Simulation summary

With HSE, we obtain for a C dangling bond (backed by three C, a C on a Si site of the top layer) with As in place of the C near the interface of SiO2 on the polar faces of 4H-SiC (model 4) (1.1 Å into the 4H-SiC from its (0001) silicon-face interface with SiO2 (interface 1)) (remark: one site in one model; shallow levels aren't counted) a stable charge with the Fermi level at the VBM of 4H-SiC of 1 e and a stable charge with the Fermi level at the CBM of 4H-SiC of 0.00 e.